Calculated properties

- Ge3 N8 Si1 Sn2 in Pm, monoclinic: PBEsol bulk modulus 160 GPa
- Ag1 Cu1 Zn2 in P4/mmm, tetragonal: PBE bulk modulus 101 GPa
- Co9 Cu1 in Amm2, orthorhombic: MACE-MPA-0 (machine-learned potential) bulk modulus 186 GPa
- ordered Zn0.5Cd0.5O in P-4m2, tetragonal: WC bulk modulus 125 GPa
- Bi4SbAs3 in R3m: PET-OMAD-S (machine-learned potential) bulk modulus 42 GPa
- Ge6 Nb1 Ta2 in C222, orthorhombic: PET-MAD-S 1.6 (machine-learned potential) bulk modulus 140 GPa
- C1 Se1 Zr2 in R-3m, rhombohedral: PET-MAD-S 1.6 (machine-learned potential) bulk modulus 144 GPa
- L12 PdAu3 in Pm-3m: PET-OMat-S (machine-learned potential) bulk modulus 143 GPa
- ordered Mg0.6Zn0.4O in C2/m, monoclinic: PBEsol bulk modulus 170 GPa
- Ag2 I4 In1 Tl1 in I422, tetragonal: PET-OMAD-S (machine-learned potential) bulk modulus 22 GPa
- ordered Hg0.125Zn0.875Se in Pm, monoclinic: SevenNet-l3i5 (machine-learned potential) bulk modulus 54 GPa
- N2 Nb1 V1 in P3m1, trigonal: PBEsol bulk modulus 245 GPa